- hexagonal WO3 [P6/mmm]: PET-OMAD-S (machine-learned potential) energy relative to the P21/c structure 24.82 meV/atom
- ferroelectric orthorhombic hafnium(IV) oxide: WC energy relative to the P21/c structure 14.85 meV/atom
- fluorite zirconium(IV) oxide: GGA-PBE (remark: doubtful: it includes the strain energy of another functional's geometry) energy relative to the P21/c structure 72.10 meV/atom
- rutile (titanium(IV) oxide): LAK (remark: doubtful: it includes the strain energy of another functional's geometry) energy relative to the P21/c structure -58.53 meV/atom
- 1T-zirconium(IV) selenide: GFN1-xTB (tight binding) (remark: doubtful: it relaxed to a cell whose proportions differ from the given one's by over 8%) energy relative to the P21/c structure 66.79 meV/atom